DFT results

compound, case, functional, remark, polarisation switching barrier [meV per formula unit], total energy change on polarization reversal with the dopant configuration frozen [meV per formula unit], Ps = ΔP/2 along the c axis [μC cm⁻²]
polar orthorhombic (Pca21) ZrO2 with Zn on 3.12% of the cation sites and compensating vacancies on 1.56% of the O sites, "(001) film at +2% biaxial strain, one quasi-random Zr31ZnO63 cell, uniform polarization reversal with oxygen crossing the cation planes, through Pbcm", r2SCAN, not checked against measurements, 152.0, 0.1, 71.8